Simulation summary

When ZrTi<sub>2</sub>Ni (#63) is calculated with derived from VASP (r2SCAN) and from the RPA on formation and cohesion (on r2SCAN's orbitals), the formation energy difference (RPA − DFT) is 0.041 eV/atom. We ran DFT (r2SCAN) on the YPt<sub>2</sub>B(11-22) surface (#180) and found that its workfunction is 4.12 eV. We ran DFT (r2SCAN) on the CuMnTeO<sub>6</sub>(010) surface (#7) and found that its workfunction is 7.15 eV. We ran r2SCAN+DMFT at 600 K with a fixed double counting, paramagnetic on La<sub>2</sub>NiGa (#11) and found that its DMFT bandgap E<sub>g</sub> in the PM phase is 0.0 eV, its DMFT mass enhancement is 1.05, its DMFT Sommerfeld coefficient C<sub>el</sub>/T per formula unit is 7.2 mJ/(mol K²), its maximum DMFT instantaneous local moment √⟨m_z²⟩ is 0.99 μ_B and its max. long-lived local moment m<sub>z</sub> (DMFT, PM phase) is 0.03 μ_B. We ran hybrid DFT (HSE06) on Bi<sub>2</sub>O<sub>2</sub>(SO<sub>4</sub>) (#15) and found that its bulk modulus calculated with the HSE06 hybrid functional is 62.8 GPa, its shear modulus calculated with the HSE06 hybrid functional is 36 GPa and its E (HSE06) is 91 GPa. We ran DFT (r2SCAN) on the (11-20) surface of SrPt2B (P6222) and found that its workfunction is 3.06 eV. When KNa<sub>2</sub>YI<sub>6</sub> (#146) is calculated with diffusion Monte Carlo on cohesion (with LDA's fixed nodes, against r2SCAN+rVV10), the ΔE<sub>coh</sub> (DMC − DFT) is -0.01 eV/atom. We ran r2SCAN+U on Ba<sub>3</sub>FeSbO<sub>7</sub> (#63) and found that its maximum local magnetic moment is 3.92 μ_B, its magnetic polarization J is 0.00 T and its energy by which FM order is favored over the best competing order is -28 meV per magnetic atom.